Compound & System & Functional & Remark & Result \\
\hline
conversion of adsorbed CH$_2$CH(C)O and adsorbed oxygen into adsorbed CHCH(C)O and adsorbed OH on Mo(111) & - & r²SCAN+rVV10//rev-vdW-DF2 & not checked against measurements & reaction energy with each species adsorbed separately 0.24 eV \\
amorphous SiO2 with 4.1 OH per nm² & reaction [C2H3O2]* + Ru(dmpd)2 → dmpd* + [C2H3O2]Ru(dmpd) (Ru(dmpd)2 = bis(2,4-dimethylpentadienyl)ruthenium) at a full inhibitor layer of acetic acid (bound by AcOH + OH* → C2H3O2* + H2O; 3.4 per nm²), 1.45 nm² cell & HSE06-D3(BJ)//r²SCAN+rVV10 & not checked against measurements; one patch of a glass that a learned potential made; the by-product is still bonded; the slab has a lower form & ΔE$_{rxn}$ from separated reactants to the byproduct-bound intermediate 0.30 eV \\
the reaction BHN(C(CH3)(NCH3))(CH3)* → Me-amd* + BH* on Ru(0001) & Me-amd: N,N'-dimethylacetamidinate & RPBE//rev-vdW-DF2 & not checked against measurements & reaction energy with each species adsorbed separately 0.45 eV \\
reaction Ti(N(CH3)2)(Cp)* → Ti(Cp)* + N(CH3)2* on N/Ti-terminated TiN(100) & - & optB88-vdW//rev-vdW-DF2 & this method puts whole depositions too far uphill & reaction energy with each species adsorbed separately 1.55 eV \\
decomposition of surface-bound B2 to 2 surface-bound boron atoms on the Rh(211) facet & - & optB88-vdW//rev-vdW-DF2 & not checked against measurements & reaction energy with each species adsorbed separately -1.08 eV \\
amorphous InGaZnO$_4$ with 6.9 OH/nm² & reaction [C4H9S]* + Hf(NMe2)4 → NMe2* + [C4H9S]Hf(NMe2)3 (Hf(NMe2)4 = tetrakis(dimethylamido)hafnium) at a full inhibitor layer of butanethiol (bound by BuSH + OH* → C4H9S* + H2O; 5.2 per nm²), less one molecule per cell,, 1.16 nm² supercell & rev-vdW-DF2//r²SCAN+rVV10 & not checked against measurements; one patch of a glass that a learned potential made; the slab has a lower form & reaction energy before product desorption, relative to the separated reactants 0.29 eV; E(separated products) − E(separated reactants) 0.92 eV \\
SiI$_2$N(C(CH$_3$)(NCH$_3$))(CH$_3$)* → Me-amd* + SiI$_2$* on Ni-terminated δ-Ni$_2$Si(100) (b < a < c) & Me-amd: N,N'-dimethylacetamidinate & rev-vdW-DF2 & not checked against measurements; a bond is so stretched that an adsorbate may be little more than its pieces & reaction energy with each species adsorbed separately -0.50 eV \\
NH$_2$/NH-terminated β-Si$_3$N$_4$(0001) (6.0 NH$_2$/nm², 6.0 NH/nm²) & etch step (*N)2SnF2 + H2O(g) → (*N)SnF2(OH) + *NH (H2O breaking the Sn-N back bond; once the site has reacted with 1 HF; Sn in place of the reacting Si atom; the site also has a dative bond to *NH2), 1.50 nm² surface cell & RPBE//r²SCAN+rVV10 & not checked against measurements; other bonds change too & energy change on forming the product from the separated reactants at the most favourable site identified -0.41 eV \\
amorphous Al$_2$O$_3$ with 7.2 OH/nm² & reaction [C6H6N]* + Mo(PhEt)2 → [C6H6N]Mo(PhEt)* + PhEt (Mo(PhEt)2 = bis(ethylbenzene)molybdenum) at a full inhibitor layer of aniline (bound by aniline + OH* → C6H6N* + H2O; 4.5 per nm²), less one molecule per cell,, 1.11 nm² supercell & HSE06-D3(BJ)//r²SCAN+rVV10 & not checked against measurements; one patch of a glass that a learned potential made; the slab has a lower form & E(separated products) − E(separated reactants) 1.20 eV \\
reaction Mo(N(CH3)2)3N* → Mo(N(CH3)2)2N* + N(CH3)2* on Mo/N-terminated β-Mo2N(001) & - & r²SCAN+rVV10//rev-vdW-DF2 & this method puts whole depositions too far uphill & reaction energy with each species adsorbed separately -0.21 eV \\
dissociation of adsorbed CH$_3$CH$_2$OH into adsorbed CH$_2$CH$_2$OH and H on F-precovered Ir(111) (11.6 F atoms per nm²) & surface cell area 1.03 nm² & optB88-vdW//rev-vdW-DF2 & not checked against measurements & reaction energy with each species adsorbed separately -0.04 eV \\
reaction W(N(CH3)2)2* → W(CH3NCH2)(N(CH3)2)* + H* on W(110) & - & optB88-vdW//rev-vdW-DF2 & this method puts whole depositions too far uphill & reaction energy with each species adsorbed separately -0.56 eV \\
bare WC(0001), ending in W & reaction SiMe3(NMe2) → SiMe3* + NMe2* (SiMe3(NMe2) = (dimethylamino)trimethylsilane), 0.88 nm² supercell & r²SCAN+rVV10 & not checked against measurements & ΔE$_{rxn}$ (separated reactants → adsorbed products, surface annealed) -2.48 eV \\
surface reaction MoCl$_4$_ads + H_ads → MoCl$_3$_ads + HCl_ads on Si-terminated Mo$_3$Si(110) & - & RPBE//rev-vdW-DF2 & this method puts whole depositions too far uphill & reaction energy with each species adsorbed separately 0.29 eV \\
Si(100)(2×1)-Cl, one Cl atop each dimer atom & etch step (*Ge)SiCl3 + HCl(g) → *GeH + SiCl4(g) (HCl breaking the last Si-Ge back bond; once the site has reacted with 2 Cl2; Ge in place of two of the site's Si neighbours), 1.18 nm² surface cell & HSE06-D3(BJ)//r²SCAN+rVV10 & not checked against measurements; includes the strain of a crowded layer; other bonds change too & energy of reaction between the separated reactants and the separated products -2.42 eV; reaction energy from the separated reactants to the adsorbed products, before desorption -2.86 eV; E$_{des}$ of the gaseous product 0.44 eV \\
amorphous TiO$_2$ with 4.1 OH/nm² & reaction Ti(NMe2)4 → Ti(NMe2)3* + NMe2* (Ti(NMe2)4 = tetrakis(dimethylamido)titanium), 1.46 nm² supercell & optB88-vdW//r²SCAN+rVV10 & not checked against measurements; one patch of a glass that a learned potential made & ΔE$_{rxn}$ (separated reactants → adsorbed products, surface annealed) -2.09 eV \\
the reaction CH2CC* → CHCC* + H* on Co(0001) & - & optB88-vdW//rev-vdW-DF2 & not checked against measurements & reaction energy with each species adsorbed separately 0.21 eV \\
reaction Rh(C2H4)(Cp)* → Rh(C2H4)* + (Cp)* on Si-terminated MnP-type RhSi(011) (axes b < a < c) & - & rev-vdW-DF2 & this method puts whole depositions too far uphill & reaction energy with each species adsorbed separately 0.01 eV \\
the reaction Al(N(CH3)2)Cl2* → Al(N(CH3)2)Cl* + Cl* on Al-terminated Al3Ti(110) & - & RPBE//rev-vdW-DF2 & this method puts whole depositions too far uphill & reaction energy with each species adsorbed separately 0.11 eV \\
TaI$_5$* + SiI$_3$* → TaI$_4$* + SiI$_4$* on TaSi$_2$(10$\bar{1}$2) (Si termination) & - & optB88-vdW//rev-vdW-DF2 & this method puts whole depositions too far uphill & reaction energy with each species adsorbed separately 0.35 eV \\